Q: What does r²SCAN+rVV10 give for a neutral S atom on C's site in unterminated diamond(001) surface in its 2×1 reconstruction (1.01 nm² supercell) (remark: this method missed its lab check; a carrier lies partly on the slab's underside; a structure isn't fully relaxed; its electronic state is in doubt; the reference's carrier lies at the surface, so it depends on that one's depth)?
A: The segregation energy from the ninth atomic layer to the second atomic layer (negative if favourable) is -6.12 eV.